DFT results

- La₄N₂Sb (space group Cmcm, No. 63): r2SCAN meta-GGA total DOS at the Fermi energy calculated with SOC 0.45 per eV per atom
- Sr2HgAsP (space group Cmc21): r2SCAN+rVV10 principal EFG component Vzz at the Hg site -15.1 ×10²¹ V/m², mercury electric field gradient (EFG) asymmetry parameter 0.93, magnitude of e²qQ/h at the Hg site 141 MHz, maximum mercury nuclear quadrupole resonance (NQR) frequency 80.1 MHz
- Al₂Au₂CaSr (space group P3̄m1, No. 164): r2SCAN meta-GGA principal EFG component Vzz at the Au site 29.5 ×10²¹ V/m², gold electric field gradient (EFG) asymmetry parameter 0.00, magnitude of e²qQ/h at the Au site 390 MHz, maximum gold nuclear quadrupole resonance (NQR) frequency 195 MHz
- IrMn₃Nb₂ (space group C2, No. 5): r2SCAN meta-GGA Nb 4d projected DOS at the Fermi level (states/eV per Nb atom) 1.23, Mn 3d projected DOS at the Fermi level (states/eV per Mn atom) 0.63, Ir 5d projected DOS at the Fermi level (states/eV per Ir atom) 0.38
- benitoite-type BaO₉Si₄, electron transport: HSE06 + SOC 300 K Seebeck coefficient when doped to 1e+21 carriers per cubic centimeter -26 μV K⁻¹
- antifluorite potassium chloroplatinate, mobile holes (h⁺): HSE06 + SOC 300 K Seebeck coefficient when doped to 1e+18 carriers per cubic centimeter 735 μV K⁻¹, 300 K Seebeck coefficient when doped to 1e+19 carriers per cubic centimeter 536 μV K⁻¹, 300 K Seebeck coefficient when doped to 1e+20 carriers per cubic centimeter 339 μV K⁻¹, 300 K Seebeck coefficient when doped to 1e+21 carriers per cubic centimeter 146 μV K⁻¹
- Sc4Au2O (space group I4/mmm): r2SCAN meta-GGA principal EFG component Vzz at the Au site 27.5 ×10²¹ V/m², gold electric field gradient (EFG) asymmetry parameter 0.00, magnitude of e²qQ/h at the Au site 364 MHz, maximum gold nuclear quadrupole resonance (NQR) frequency 182 MHz
- Br₈Fe₂Na (space group P1̄, No. 2): r2SCAN+U+rVV10 shifted to the HSE06 gap refractive index at 589 nm at 17° to the c axis 1.89, refractive index for 589 nm light polarised at an angle of 18° to the b-axis 1.96, n(589 nm) nearly ⊥ bc 2.26
- Al₄C₄Hf (space group P3̄m1, No. 164), electron transport: r2SCAN + SOC (remark: The undoped crystal's own electrons and holes change the coefficient by 10 μV/K or more up to 10²⁰ per cm³ at 300 K, up to 10²¹ at 600 K and up to 10²¹ at 900 K, and the second set's often at heavier doping and lower temperature too. Those values, of which some even have their sign reversed, hang on the overlap, and on giving electrons and holes the same relaxation time. r2SCAN can close a real gap) 300 K Seebeck coefficient when doped to 1e+20 carriers per cubic centimeter 1 μV K⁻¹
- GdGaO₃ (gadolinium orthogallate) (space group R3̄c, No. 167): r2SCAN + SOC magnetic anisotropy energy density 0.13 MJ/m³, magnetic anisotropy ΔE 0.045 meV per magnetic atom
- Ca₂Ge₂Ir (space group C2/m, No. 12), Mössbauer signal from 193Ir nuclei: r2SCAN meta-GGA Ir quadrupole splitting -1.91 mm/s, principal EFG component Vzz at the Ir site -12.2 ×10²¹ V/m², iridium electric field gradient (EFG) asymmetry parameter 0.29
- In₂SiSr₈ (space group Immm, No. 71): r2SCAN meta-GGA indium electric field gradient (EFG) asymmetry parameter 0.41, principal EFG component Vzz at the Si site -2.84 ×10²¹ V/m², silicon electric field gradient (EFG) asymmetry parameter 0.79
- vertical Sb₂Te₂Se/BiI₃ heterostructure of monolayers: HSE06 with a spin-orbit shift calculated band gap of the bottom layer 2.035 eV, calculated band gap of the top layer 0.762 eV
- SnYZn (space group P6₃/mmc, No. 194): HSE06 + SOC Seebeck tensor component Saa at 300 K without doping -7 μV K⁻¹
- BaPdSb (space group P6₃/mmc, No. 194): r2SCAN+rVV10 visible light transmission (VLT) through a 10 nm film 45 %
- Laves phase Bi₂Cs: r2SCAN+rVV10, corrected for spin-orbit coupling E_f -0.5 eV atom⁻¹
- ZnSn2O5 (space group Cmcm), Al on Sn's site, in the growth that favours it most: r2SCAN with HSE06 band edges formation energy with the Fermi level at midgap 1.69 eV
- Li6Ho(BO3)3 (space group P21/c), Ho on Li's site, site 4e at 0.43 0.0 0.32, in the growth that favours it most: r2SCAN with HSE06 band edges (remark: further charges may be stable) defect formation energy at the valence band maximum (q = +1) -0.47 eV
- Cr₂Ge₃Ti₃ (space group P6₃/mcm, No. 193): r2SCAN meta-GGA average spin moment ms per Cr site including the moments it induces 2.11 Bohr magnetons
- Au₂Ca₆Ir (space group P2₁/c, No. 14): r2SCAN meta-GGA magnitude of e²qQ/h at the Au site 106 MHz, maximum gold nuclear quadrupole resonance (NQR) frequency 58.9 MHz
- AgAsO2 (space group C2): r2SCAN meta-GGA ferroelectric switching barrier (upper bound) 58.9 meV atom⁻¹, polar double-well depth (upper bound) 58.9 meV atom⁻¹, upper bound on the theoretical polarization switching field 22.2 MV/cm
- SnTe₀.₁Se₀.₉ (space group Pnma, No. 62), random substitutional alloy: HSE06 hybrid DFT calculated band-gap bowing 0.12 eV
- La/InAlAs₂ (001) interface: r2SCAN meta-GGA interfacial energy -3.50 J/m²
- Fe3Ge4 (space group C2/m): r2SCAN + SOC magnetic anisotropy energy density 0.34 MJ/m³, magnetic anisotropy ΔE 0.074 meV per magnetic atom